First-principles data

formula, space group, system, experiment, functional, remark, result
tetragonal ScIn2AlN4, No. 82, -, -, PET-OMat-S (machine-learned potential), -, polycrystalline shear modulus in the Voigt-Reuss-Hill approximation 59.21 GPa; Hill-averaged Young's modulus 155.4 GPa; C11 185.6 GPa; C12 113.3 GPa; C13 113.5 GPa; C33 190.2 GPa
orthorhombic Cd3Se2Te, No. 44, -, -, r2SCAN+SOC, -, calculated lowest direct bandgap 0.765 eV
orthorhombic CaAuZn2Ga, No. 42, -, -, HSE06, -, K0 65 GPa
tetragonal gold(I) chloride, No. 141, "I_{Cl} defect, 6.25% I-doped", -, PBEsol, -, calculated widest DOS gap near the Fermi level EF 1.477 eV; calculated ε(lowest unoccupied) − ε(highest occupied) 1.477 eV
tetragonal MgHgSi2P4, No. 82, -, -, r2SCAN, -, E_form -0.33 eV per atom
(100)-oriented alpha-vanadium pentoxide surface, -, thickness t = 7.1 Å, V2O5 (Pmmn): electron affinity 6.46 eV, vdW-DF3-opt2, -, EA 5.85 eV
tetragonal TiWCo3Al3, No. 115, -, -, HISS, -, "near-Fermi-level density of states (DOS, window half-width ≈ 0.4 eV) 0.224 states/eV per atom; spin polarization ratio near the Fermi energy -16.67 %; largest single-site spin moment (m_max) 2.219 μB"
trigonal ordered Cd0.5Zn0.5S, No. 156, "neutral V_{Cd} defect (site 2 of 3), 36-atom cell, chemical potentials of the pure elements", -, LDA, doubtful: it includes the strain energy of another functional's geometry, energy of formation 3.77 eV
Sn2BiSb3Te8, R3m, -, -, HSE06, doubtful: it includes the strain energy of another functional's geometry, E_form -0.19 eV per atom
WAl3, I4/mmm, -, -, r2SCAN, -, volume 14.9 Å^3/atom
monoclinic AgNCO, No. 11, "Sn_{N} defect, site fraction 1/8", -, HSE06+D3(BJ), doubtful: it includes the strain energy of another functional's geometry, energy of substitution 2.90 eV
Si7C5, Pm, "neutral Li interstitial, 24-atom cell", -, r2SCAN, -, largest displacement of a host atom 0.244 Å
SrCa2Te3, Immm, "(001) surface, 6.8 Å film", -, LDA, -, EA 3.49 eV
(11-20)-oriented hexagonal GdCuGe surface, No. 194, thickness t = 6.3 Å, -, r2SCAN, -, surface energy 1.61 J/m2
tetragonal Y8InSn5, No. 82, "neutral Y_{i} defect, 28-atom cell, chemical potentials of the pure elements", -, r2SCAN, -, energy of formation 2.61 eV
VZnGa2, -, "(100)-oriented slab, with a thickness of about 9 Å", -, PBEsol, -, calculated bandgap energy 0.00 eV